Simulation summary

Q: What does GGA-PBE give for PdPtSn₈ in #21 (remark: doubtful: it includes the strain energy of another functional's geometry)?
A: The excess enthalpy over a mechanical mixture of Ccce PtSn₄ and Ccce PdSn₄ is 1.01 meV/atom.